Computed values

Calculations on a Ga dangling bond back-bonded to three N atoms near the Al2O3/Al0.25Ga0.75N(0001) interface (0.8 Å into the Al0.25Ga0.75N from interface 1, the Ga face, (0001), of Al0.25Ga0.75N against Al2O3) with TASK (remark: one site in one model; the same calculation in HSE06 failed its lab check on Si and SiC) yield an effective correlation energy U (charge 0) of 0.61 eV.
With rev-vdW-DF2//r2SCAN+rVV10, we obtain for the reaction Zr* + 4 F* + 3 SiBr4(g) → Zr vacancy + ZrFBr3(g) + 3 SiFBr3(g) at a top Zr atom (originally bonded to 6 F) on beta-ZrF4 (-111) (1.80 nm² cell) (remark: r2SCAN+rVV10 missed its lab check on which materials etch) an overall reaction energy per atom removed of 1.24 eV.
With optB88-vdW//r2SCAN+rVV10, we obtain for the reaction Si-H* + SiH3Cl → Si-Cl* + SiH4 on H–Si(110) (every top-layer Si singly H-terminated) (1.25 nm² cell) (remark: r2SCAN+rVV10 missed its lab check on barriers) an activation barrier (from the adsorbed state) of 1.79 eV and a transition-state energy (relative to the separated reactants) of 1.50 eV.
With LAK with a full core hole on r2SCAN geometries, we obtain for an O atom (neighbours Ga at 1.83 Å (which has 4 O), Ga at 1.92 Å (4 O), In at 2.06 Å (5 O); 1.38 Å from the defect) at an O vacancy (charge +2; the missing O was bonded to 1 In, 2 Ga and 1 Zn; nearest metals Ga at 2.1 Å, Ga at 2.2 Å, In at 2.5 Å, Zn at 2.8 Å and Ga at 3.7 Å) in low-density non-crystalline InGaZnO4 (mass density 5.53 g/cm³) (remark: such values missed their lab check; a learned potential made the glass) a shift of the onset of the O K-edge absorption (relative to the same atom without the defect) of 0.53 eV and a shift of the centroid of the O K-edge absorption (relative to the same atom without the defect) of 0.51 eV.
Calculations on cobalt at a Σ7 (321)[-111] symmetrical tilt grain boundary in face-centered cubic rhodium (1.23 solute atoms per nm²) with DFT-PBEsol (remark: the same calculation in r2SCAN missed its lab check) yield a segregation energy from its most stable site in bulk Rh (negative if bound) (most stable site) of -0.33 eV.
With HSE06 ΔSCF on r2SCAN geometries, we obtain for an O atom (neighbours Ga at 1.84 Å (which has 4 O), Ga at 1.88 Å (4 O), Zn at 1.98 Å (4 O); 3.63 Å from the defect) at an O vacancy (charge 0; the missing O was bonded to 2 Ga and 1 Zn; nearest metals Ga at 1.3 Å, Ga at 1.3 Å, Zn at 3.0 Å, Zn at 3.0 Å and Zn at 3.5 Å) in a-InGaZnO (In:Ga:Zn = 1:3:6) (remark: not checked against measurements; a learned potential made the glass; includes a lasting rearrangement of the glass) a core-level O 1s binding-energy shift (relative to its element's mean in the defect-free film) of 0.00 eV.
Calculations on the reaction Mo(CO)6 → Mo(CO)5* + CO at a full inhibitor layer of hexanethiol (bound by HexSH + OH* → C6H13S* + H2O; 4.5 per nm²), less one molecule per cell, on amorphous Al2O3 film surface with an areal OH density of 7.2/nm² (1.11 nm² cell, gas at 10 Pa) with transition-state theory on HSE06-D3(BJ)//r2SCAN+rVV10 (remark: not checked against measurements; from a constrained structure, not a true saddle; one patch of a glass that a learned potential made; the slab has a lower form; with estimated vibrations) yield a log10 of the rate constant of the reaction from the adsorbed state in s⁻¹ (250 °C) of -13.7.
With transition-state theory on HSE06-D3(BJ)//r2SCAN+rVV10, we obtain for tetrakis(dimethylamido)molybdenum adsorbed on methylated amorphous SiO2 (a model of SiOCH), with 2.8 Si-CH3 and 1.4 OH per nm² (1.45 nm² cell, gas at 10 Pa) (remark: not checked against measurements; one patch of a glass that a learned potential made; the slab may have a lower form) a log10 of the equilibrium fractional coverage by the intact molecule, ignoring reactions (250 °C) of -5.3.